First-principles data

- amorphous InZnO_x (In/Zn = 1/3), Zn atom (bonded to 5 O; 3.81 Å from the defect) at interstitial H (charge -1; as H on metal; nearest metals Zn at 1.6 Å, In at 1.9 Å, Zn at 2.7 Å, Zn at 3.0 Å and Zn at 3.1 Å): r2SCAN (remark: not checked against measurements; a learned potential made the glass; usually not the lowest form at this charge; without the cell's charged background, about 0.2 eV higher per unit of positive charge; with the core hole its sign may differ) Zn 1s binding energy shift in the initial-state approximation, relative to the Zn mean in the pristine film 0.04 eV, initial-state ΔBE(Zn 1s) vs. the same atom without the defect 0.08 eV